Simulation summary

According to r²SCAN, In4Al2P5As (space group P3m1) has an orientationally averaged effective hole mass (harmonic average) of 0.269 m_0. At the HSE06+D3 level, GaBN$_{2}$ (space group P-6m2, no. 187) (at 2 gigapascals) (remark: doubtful) shows an orientationally averaged effective hole mass (harmonic average) of 0.526 m_0. At the r²SCAN level, Cs4Ta3NbO12 (space group Im-3m) (remark: doubtful) shows an orientationally averaged effective hole mass (harmonic average) of 0.611 m_0. At the r2SCAN+D3(BJ) level, K$_{2}$TlPO$_{4}$ (space group Imm2, no. 44) ((001) in-plane biaxial strain of -1.5%) (remark: doubtful) shows an orientationally averaged effective hole mass (harmonic average) of 1.325 m_0. At the r²SCAN level, hafnium germanate (space group P2$_{1}$/c, no. 14) shows an orientationally averaged effective hole mass (harmonic average) of 1.817 m_0. According to PBEsol, magnesium cyanamide (space group P6$_{3}$/mmc, no. 194) has an orientationally averaged effective hole mass (harmonic average) of 1.294 m_0. At the PBEsol level, Sr$_{4}$Sn$_{3}$O$_{10}$ (space group I4/mmm, no. 139) ((100) in-plane biaxial strain of +1.6%) shows an orientationally averaged effective hole mass (harmonic average) of 1.247 m_0, a strain-induced change in total energy of 6.185 meV atom⁻¹ and a ⟨σ$_{∥}$⟩ (tension positive) of 4.549 GPa. According to MVS, KRhSe$_{2}$ (space group R-3m, no. 166) (+2% axial strain along [0001] at fixed cross-section) has an orientationally averaged effective hole mass (harmonic average) of 1.326 m_0. At the r2SCAN+D3(BJ) level, C$_{18}$H$_{12}$Br$_{4}$ (space group P-1, no. 2) ((001) in-plane biaxial strain of -1.2%) (remark: doubtful) shows an orientationally averaged effective hole mass (harmonic average) of 0.507 m_0. At the PBEsol level, LaYTa$_{2}$O$_{8}$ (space group C2, no. 5) shows an orientationally averaged effective hole mass (harmonic average) of 2.083 m_0. At the HSE06 level, strontium aluminum niobate (space group Fm-3m, no. 225) (remark: doubtful) shows an orientationally averaged effective hole mass (harmonic average) of 1.114 m_0. At the PBEsol level, Ag$_{2}$Zn$_{2}$AlGaSe$_{6}$ (space group P1, no. 1) (remark: doubtful: the gap is so narrow that the bands may be inverted) shows an orientationally averaged effective hole mass (harmonic average) of 0.819 m_0. According to HLE17, C$_{8}$O$_{4}$S$_{2}$ (space group Pnnm, no. 58) (in the C$_{8}$O$_{4}$Se$_{2}$ lattice) (remark: doubtful) has an orientationally averaged effective hole mass (harmonic average) of 2.194 m_0. At the rev-vdW-DF2 level, carbon tetrabromide (space group Fdd2, no. 43) shows an orientationally averaged effective hole mass (harmonic average) of 2.538 m_0. At the LMBJ level, beta-tridymite silicon dioxide (remark: doubtful) shows an orientationally averaged effective hole mass (harmonic average) of 1.918 m_0. According to HSE06, Li2MgSiS4 (space group I-4) (+2% biaxial strain in the (001) plane, other dimensions held) (remark: doubtful) has an orientationally averaged effective hole mass (harmonic average) of 1.316 m_0.